Calculated properties

Within collision-limit rate theory on PBE0-D3(BJ)//ωB97X-D3(BJ), the gas-phase ligand exchange GaH(C2H5)2 + AlH3 → GaH2(C2H5) + AlH2(C2H5) (remark: not checked against measurements; no saddle was found, and the real rate may be far lower) is found to have an upper-bound log₁₀[k$_∞$(100 °C)/(cm³ molec⁻¹ s⁻¹)] of -9.3, an upper-bound log₁₀[k$_∞$(200 °C)/(cm³ molec⁻¹ s⁻¹)] of -9.3, an upper-bound log₁₀[k$_∞$(300 °C)/(cm³ molec⁻¹ s⁻¹)] of -9.3 and an upper-bound log₁₀[k$_∞$(400 °C)/(cm³ molec⁻¹ s⁻¹)] of -9.2.
the exchange reaction TiH$_3$F(g) + AlH$_3$(g) → TiH$_4$(g) + AlH$_2$F(g) was studied in collision-limit rate theory on PBE0-D3(BJ)//ωB97X-D3(BJ) (remark: not checked against measurements; no saddle was found, and the real rate may be far lower; the pair may be trapped as a complex), where its upper-bound log₁₀[k$_∞$(100 °C)/(cm³ molec⁻¹ s⁻¹)] equals -18.1, its upper-bound log₁₀[k$_∞$(200 °C)/(cm³ molec⁻¹ s⁻¹)] equals -16.2, its upper-bound log₁₀[k$_∞$(300 °C)/(cm³ molec⁻¹ s⁻¹)] equals -14.9 and its upper-bound log₁₀[k$_∞$(400 °C)/(cm³ molec⁻¹ s⁻¹)] equals -14.0.
Within collision-limit rate theory on PW6B95-D3(BJ)//ωB97X-D3(BJ), the gas-phase ligand exchange ScBr3 + SiH(CH3)3 → ScHBr2 + SiBr(CH3)3 (remark: not checked against measurements; no saddle was found, and the real rate may be far lower) is found to have an upper-bound log₁₀[k$_∞$(100 °C)/(cm³ molec⁻¹ s⁻¹)] of -24.8, an upper-bound log₁₀[k$_∞$(200 °C)/(cm³ molec⁻¹ s⁻¹)] of -21.3, an upper-bound log₁₀[k$_∞$(300 °C)/(cm³ molec⁻¹ s⁻¹)] of -19.0 and an upper-bound log₁₀[k$_∞$(400 °C)/(cm³ molec⁻¹ s⁻¹)] of -17.3.
the gas-phase ligand exchange WH3(O)F + AlH3 → WH4(O) + AlH2F was studied in collision-limit rate theory on CCSD(T)//ωB97X-D3(BJ) (remark: not checked against measurements; no saddle was found, and the real rate may be far lower; the pair may be trapped as a complex), where its upper-bound log₁₀[k$_∞$(100 °C)/(cm³ molec⁻¹ s⁻¹)] equals -9.7, its upper-bound log₁₀[k$_∞$(200 °C)/(cm³ molec⁻¹ s⁻¹)] equals -9.5, its upper-bound log₁₀[k$_∞$(300 °C)/(cm³ molec⁻¹ s⁻¹)] equals -9.5 and its upper-bound log₁₀[k$_∞$(400 °C)/(cm³ molec⁻¹ s⁻¹)] equals -9.4.
the gas-phase protolysis CuI + CH3CH(CH3)OH → Cu(CH3CH(CH3)O) + HI was studied in collision-limit rate theory on ωB97M-V//ωB97X-D3(BJ) (remark: this method missed its lab check on rates; no saddle was found, and the real rate may be far lower; the pair may be trapped as a complex), where its upper-bound log₁₀[k$_∞$(100 °C)/(cm³ molec⁻¹ s⁻¹)] equals -33.1, its upper-bound log₁₀[k$_∞$(200 °C)/(cm³ molec⁻¹ s⁻¹)] equals -28.3, its upper-bound log₁₀[k$_∞$(300 °C)/(cm³ molec⁻¹ s⁻¹)] equals -25.1 and its upper-bound log₁₀[k$_∞$(400 °C)/(cm³ molec⁻¹ s⁻¹)] equals -22.9.
the gas-phase ligand exchange YCp3 + AlH3 → YHCp2 + AlH2Cp was studied in collision-limit rate theory on PW6B95-D3(BJ)//ωB97X-D3(BJ) (remark: not checked against measurements; no saddle was found, and the real rate may be far lower), where its upper-bound log₁₀[k$_∞$(100 °C)/(cm³ molec⁻¹ s⁻¹)] equals -19.4, its upper-bound log₁₀[k$_∞$(200 °C)/(cm³ molec⁻¹ s⁻¹)] equals -16.4, its upper-bound log₁₀[k$_∞$(300 °C)/(cm³ molec⁻¹ s⁻¹)] equals -14.5 and its upper-bound log₁₀[k$_∞$(400 °C)/(cm³ molec⁻¹ s⁻¹)] equals -13.1.